First-principles data

Q: What does r²SCAN+rVV10 give for WTa2Se2S4 (P3m1, No. 156)?
A: The DOS-weighted average of E − EF over occupied S 3p states is -3.36 eV.

Q: What does r²SCAN+rVV10 give for SnLaSb (Cmcm, No. 63)?
A: The DOS-weighted average of E − EF over occupied Sn 5p states is -2.14 eV, the electron occupation of the 5s subshell per antimony atom is 1.6, the DOS-weighted average of E − EF over occupied Sb 5s states is -9.36 eV, the electron occupation of the 5p subshell per antimony atom is 3.2 and the DOS-weighted average of E − EF over occupied Sb 5p states is -2.80 eV.

Q: What does r²SCAN+rVV10 give for Pa3Rb2CsS8 (Cm, No. 8)?
A: The DOS-weighted average of E − EF over occupied Pa 5f states is -1.93 eV, the electron occupation of the 3p subshell per sulfur atom is 4.6 and the DOS-weighted average of E − EF over occupied S 3p states is -3.38 eV.

Q: What does r²SCAN give for InMnSr2S5 (Cmc2_1, No. 36)?
A: The DOS-weighted average of E − EF over occupied S 3p states is -2.41 eV.

Q: What does r²SCAN give for Fe5LuP3 (Pnma, No. 62)?
A: The DOS-weighted average of E − EF over occupied P 3p states is -5.28 eV.

Q: What does r²SCAN+rVV10 give for PdSbSe4 (C2/m, No. 12)?
A: The DOS-weighted average of E − EF over occupied Se 4p states is -3.40 eV.

Q: What does r²SCAN+rVV10 give for La7SbAs5 (Cmcm, No. 63)?
A: The DOS-weighted average of E − EF over occupied Sb 5p states is -2.48 eV, the electron occupation of the 4s subshell per arsenic atom is 1.5, the DOS-weighted average of E − EF over occupied As 4s states is -10.36 eV, the electron occupation of the 4p subshell per arsenic atom is 3.7 and the DOS-weighted average of E − EF over occupied As 4p states is -2.43 eV.

Q: What does r²SCAN+rVV10 give for Y4AsTe3 (I4/mmm, No. 139)?
A: The DOS-weighted average of E − EF over occupied Te 5s states is -12.97 eV, the electron occupation of the 5p subshell per tellurium atom is 4.5 and the DOS-weighted average of E − EF over occupied Te 5p states is -4.65 eV.

Q: What does r²SCAN give for PdNi3La2P4 (P-4m2, No. 115)?
A: The DOS-weighted average of E − EF over occupied Pd 4d states is -3.84 eV, the electron occupation of the 3p subshell per phosphorus atom is 3.7 and the DOS-weighted average of E − EF over occupied P 3p states is -4.20 eV.

Task: estimate the r²SCAN+rVV10 result for ZrUFrTe5 (Pmma, No. 51).
Answer: DOS-weighted average of E − EF over occupied Te 5s states -10.80 eV, electron occupation of the 5p subshell per tellurium atom 4.4 and DOS-weighted average of E − EF over occupied Te 5p states -2.32 eV

Q: What does r²SCAN+rVV10 give for SnCe4Se3 (I4/mmm, No. 139)?
A: The DOS-weighted average of E − EF over occupied Sn 5p states is -1.64 eV, the electron occupation of the 4p subshell per selenium atom is 4.5 and the DOS-weighted average of E − EF over occupied Se 4p states is -4.24 eV.

Task: estimate the r²SCAN result for Pu2PdRbS4 (Cmcm, No. 63).
Answer: DOS-weighted average of E − EF over occupied Pu 5f states -1.01 eV, electron occupation of the 3p subshell per sulfur atom 4.6 and DOS-weighted average of E − EF over occupied S 3p states -3.29 eV

Task: estimate the r²SCAN+rVV10 result for K3NaU2S6 (C2/m).
Answer: DOS-weighted average of E − EF over occupied S 3p states -3.07 eV

Task: estimate the r²SCAN result for Y4P3Te (P6_3/mmc, No. 194).
Answer: DOS-weighted average of E − EF over occupied Te 5p states -3.89 eV

Q: What does r²SCAN give for La3AgC (C2/m)?
A: The DOS-weighted average of E − EF over occupied C 2p states is -1.84 eV.

Task: estimate the r²SCAN+rVV10 result for RhGe2Te2Se2 (C2/m, No. 12).
Answer: DOS-weighted average of E − EF over occupied Te 5s states -11.23 eV, electron occupation of the 5p subshell per tellurium atom 4.0, DOS-weighted average of E − EF over occupied Te 5p states -2.94 eV, electron occupation of the 4p subshell per selenium atom 4.3 and DOS-weighted average of E − EF over occupied Se 4p states -2.71 eV

Q: What does r²SCAN+rVV10 give for UMn2Na2Se6 (C2/m, No. 12)?
A: The DOS-weighted average of E − EF over occupied Se 4p states is -2.69 eV.

Q: What does r²SCAN give for Hf4GeSiC2 (P-6m2, No. 187)?
A: The DOS-weighted average of E − EF over occupied Si 3p states is -3.00 eV, the electron occupation of the 2p subshell per carbon atom is 3.3 and the DOS-weighted average of E − EF over occupied C 2p states is -3.68 eV.

Q: What does r²SCAN give for Na3FeSn3S8 (R-3m)?
A: The DOS-weighted average of E − EF over occupied S 3p states is -3.65 eV.

Task: estimate the r²SCAN+rVV10 result for ScTeS (Cmcm).
Answer: DOS-weighted average of E − EF over occupied S 3p states -4.06 eV

Q: What does r²SCAN+rVV10 give for PuNiRbSe3 (P2_1/m, No. 11)?
A: The DOS-weighted average of E − EF over occupied Pu 5f states is -1.24 eV, the electron occupation of the 4p subshell per selenium atom is 4.6 and the DOS-weighted average of E − EF over occupied Se 4p states is -2.79 eV.

Q: What does r²SCAN+rVV10 give for indium bismuthide (Immm, No. 71)?
A: The DOS-weighted average of E − EF over occupied Bi 6p states is -2.76 eV.

Task: estimate the r²SCAN+rVV10 result for CuCeSrSe4 (P2_1/m, No. 11).
Answer: DOS-weighted average of E − EF over occupied Se 4p states -2.67 eV

Q: What does r²SCAN+rVV10 give for La2SiTe (P6_3/mmc, No. 194)?
A: The DOS-weighted average of E − EF over occupied Te 5s states is -11.00 eV, the electron occupation of the 5p subshell per tellurium atom is 4.6 and the DOS-weighted average of E − EF over occupied Te 5p states is -2.72 eV.

Q: What does r²SCAN+rVV10 give for La3Sb2S (Fddd, No. 70)?
A: The DOS-weighted average of E − EF over occupied Sb 5p states is -2.31 eV, the electron occupation of the 3p subshell per sulfur atom is 4.6 and the DOS-weighted average of E − EF over occupied S 3p states is -4.37 eV.

Task: estimate the r²SCAN result for Sc4Ti2C3S3 (C2/c).
Answer: DOS-weighted average of E − EF over occupied S 3p states -4.52 eV

Task: estimate the r²SCAN+rVV10 result for Np2MnNa3Te6 (C2/m, No. 12).
Answer: DOS-weighted average of E − EF over occupied Te 5s states -10.59 eV, electron occupation of the 5p subshell per tellurium atom 4.7 and DOS-weighted average of E − EF over occupied Te 5p states -2.17 eV

Task: estimate the r²SCAN result for Cr3Tl2S6 (C2/m, No. 12).
Answer: DOS-weighted average of E − EF over occupied S 3p states -2.83 eV

Q: What does r²SCAN give for UFeAs2 (P4/nmm)?
A: The DOS-weighted average of E − EF over occupied As 4s states is -11.33 eV, the electron occupation of the 4p subshell per arsenic atom is 3.5 and the DOS-weighted average of E − EF over occupied As 4p states is -3.60 eV.

Task: estimate the r²SCAN+rVV10 result for Bi4InCa (Cmcm, No. 63).
Answer: DOS-weighted average of E − EF over occupied Bi 6p states -2.58 eV

Task: estimate the r²SCAN+rVV10 result for InAg3Br8 (C2/m, No. 12).
Answer: DOS-weighted average of E − EF over occupied Br 4p states -2.52 eV

Q: What does r²SCAN+rVV10 give for Y6Ge2BiTe3 (C2/m, No. 12)?
A: The DOS-weighted average of E − EF over occupied Te 5p states is -3.95 eV.